{"compound": "orthorhombic Zr5Ga6", "space_group": "Cmmm", "method": "r2SCAN", "average formation energy E_f for a vacancy set [eV]": 2.11}